DFT results

At the GGA-PBEsol level, carbon at an interstitial site in ferroelectric orthorhombic HfO2 (in the lowest form on its migration path) (remark: a rival form or path lies close; not checked against measurements) shows a relaxation volume (charge -2, Fermi level at the valence band top) of 9.7 Å³ and a relaxation volume (charge -2, Fermi level at the conduction band bottom) of 6.1 Å³.

At the r²SCAN level, vanadium at a substitutional site in cubic diamond (C) (in its lowest form at each charge) shows a relaxation volume (charge 0) of 11.0 Å³, a slope of the formation energy with tensile biaxial strain in the (001) plane (charge 0, minimum over orientations) of -582 meV/%, a slope of the formation energy with tensile biaxial strain in the (001) plane (charge 0, maximum over orientations) of -496 meV/%, a slope of the formation energy with tensile strain under uniaxial stress along [110] (charge 0, minimum over orientations) of -287 meV/% and a slope of the formation energy with tensile strain under uniaxial stress along [110] (charge 0, maximum over orientations) of -245 meV/%.

According to r²SCAN, As on N's site in wurtzite AlN [P63mc] (in its lowest form at each charge) (remark: not checked against measurements) has a relaxation volume (charge 0) of 17.8 Å³, a slope of the formation energy with tensile biaxial strain in the (001) plane (charge 0) of -354 meV/% and a slope of the formation energy with tensile strain under uniaxial stress along [100] (charge 0) of -126 meV/%.

According to HSE, boron incorporated on the carbon sublattice neighboring boron incorporated on the carbon sublattice in 4H-SiC (in its lowest form at each charge) (remark: not checked against measurements) has a relaxation volume (charge -1, Fermi level at the valence band top) of 9.7 Å³, a relaxation volume (charge -1, Fermi level at the conduction band bottom) of 9.3 Å³, a slope of the formation energy with tensile biaxial strain in the (001) plane (charge -1, Fermi level at the valence band top) of -170 meV/%, a slope of the formation energy with tensile strain under uniaxial stress along [100] (charge -1, Fermi level at the valence band top, minimum over orientations) of -107 meV/% and a slope of the formation energy with tensile strain under uniaxial stress along [100] (charge -1, Fermi level at the valence band top, maximum over orientations) of 12 meV/%.

At the r²SCAN level, zinc at a substitutional site neighboring copper at an interstitial site in Si (in its lowest form at each charge) (remark: the spin is unsure) shows a relaxation volume (charge +1, Fermi level at the valence band top) of 7.3 Å³, a relaxation volume (charge +1, Fermi level at the conduction band bottom) of 4.5 Å³, a slope of the formation energy with tensile biaxial strain in the (001) plane (charge +1, Fermi level at the valence band top) of -56 meV/%, a slope of the formation energy with tensile strain under uniaxial stress along [110] (charge +1, Fermi level at the valence band top, minimum over orientations) of -61 meV/% and a slope of the formation energy with tensile strain under uniaxial stress along [110] (charge +1, Fermi level at the valence band top, maximum over orientations) of 8 meV/%.

According to DD-r²SCAN, lithium incorporated on the zinc sublattice in InGaZnO4 [P2/m] (with its cations ordered, in its lowest form at each charge) (remark: not checked against measurements) has a relaxation volume (charge +1, Fermi level at the valence band top) of 3.0 Å³ and a relaxation volume (charge +1, Fermi level at the conduction band bottom) of 6.6 Å³.

At the r²SCAN level, a missing lanthanum atom neighboring a missing oxygen atom in rhombohedral LaAlO3 (in its lowest form at each charge) (remark: rough, as the host's stress is far from linear; not checked against measurements) shows a relaxation volume (charge -1, Fermi level at the valence band top) of -1.3 Å³, a relaxation volume (charge -1, Fermi level at the conduction band bottom) of -0.3 Å³, a slope of the formation energy with tensile biaxial strain in the (001) plane (charge -1, Fermi level at the valence band top) of 87 meV/%, a slope of the formation energy with tensile strain under uniaxial stress along [100] (charge -1, Fermi level at the valence band top, minimum over orientations) of -37 meV/% and a slope of the formation energy with tensile strain under uniaxial stress along [100] (charge -1, Fermi level at the valence band top, maximum over orientations) of 48 meV/%.

According to HSE, chlorine at an interstitial site in beta-Ga2O3 [C2/m] (in the lowest form on its migration path) (remark: a rival form or path lies close; not checked against measurements) has a relaxation volume (charge +1, Fermi level at the valence band top) of 19.8 Å³ and a relaxation volume (charge +1, Fermi level at the conduction band bottom) of 27.3 Å³.

According to r²SCAN, interstitial Co in HfZrO4 [Pc] (an ordered alloy, in the lowest form on its migration path) (remark: a rival form or path lies close; not checked against measurements) has a relaxation volume (charge +3, Fermi level at the valence band top) of 16.0 Å³ and a relaxation volume (charge +3, Fermi level at the conduction band bottom) of 22.2 Å³.

According to DD-r²SCAN, fluorine incorporated on the nitrogen sublattice neighboring fluorine incorporated on the nitrogen sublattice in GaN (in its lowest form at each charge) (remark: the pair may not be bound; not checked against measurements) has a relaxation volume (charge +4, Fermi level at the valence band top) of 15.4 Å³, a relaxation volume (charge +4, Fermi level at the conduction band bottom) of 39.5 Å³, a slope of the formation energy with tensile biaxial strain in the (001) plane (charge +4, Fermi level at the valence band top) of -447 meV/%, a slope of the formation energy with tensile strain under uniaxial stress along [100] (charge +4, Fermi level at the valence band top, minimum over orientations) of -162 meV/% and a slope of the formation energy with tensile strain under uniaxial stress along [100] (charge +4, Fermi level at the valence band top, maximum over orientations) of -145 meV/%.

At the r²SCAN level, cobalt incorporated on the magnesium sublattice in MgO (in its lowest form at each charge) (remark: the spin is unsure; not checked against measurements) shows a relaxation volume (charge +1, Fermi level at the valence band top) of -3.1 Å³, a relaxation volume (charge +1, Fermi level at the conduction band bottom) of 6.7 Å³, a slope of the formation energy with tensile biaxial strain in the (001) plane (charge +1, Fermi level at the valence band top) of 44 meV/% and a slope of the formation energy with tensile strain under uniaxial stress along [110] (charge +1, Fermi level at the valence band top) of 21 meV/%.